Simulation summary

baddeleyite-type HfO2, B interstitial defect, net magnetization 0 μB (q = +3), 1 μB (q = +2), metastable geometry for q = +3
functional: HISS
remark: one charge is never the lowest (negative U); the host also self-traps holes; such values missed their lab check
Eem for hole capture at q = +2 (vertical, if radiative): 2.50 eV